## In-Ga-Zn oxide (amorphous, 5:1:6 metal atomic ratio), O atom (bonded to 2 In and 1 Zn; 3.88 Å from the defect) at interstitial H (charge -1; as a hydroxyl; nearest metals Zn at 2.3 Å, Zn at 2.3 Å, Zn at 2.5 Å, In at 2.6 Å and Ga at 2.7 Å)
HSE06 on r²SCAN geometries results
remark: such values missed their lab check; a learned potential made the glass; it may ionize in a larger cell; metals trap two of the electrons, and in HSE06 such forms are almost never as stable as charge +1; includes a lasting rearrangement of the glass
quadrupole coupling C_Q of ¹⁷O: 4.34 MHz